DFT results

* HCOO(ads) → CO2(ads) + H(ads) on the Mo(321) surface: rev-vdW-DF2 (remark: not checked against measurements) reaction energy (each species adsorbed separately) -0.43 eV
* BH3* → BH2* + H* on acac-precovered Ru(0001) (2.5 acac/nm²), 1.59 nm² cell, acac: acetylacetonate: rev-vdW-DF2 (remark: not checked against measurements) reaction energy (each species adsorbed separately) 0.35 eV